Computed values

DFT (r2SCAN) gives Al1 Au1 Sr2 (P21/m, No. 11) a number of electrons in occupied 5d states per Au atom of 9.8, a centre of gravity of the occupied Au 5d states with respect to the Fermi energy of -4.92 eV, a number of electrons in occupied 3p states per Al atom of 3.1 and a centre of gravity of the occupied Al 3p states with respect to the Fermi energy of -1.59 eV.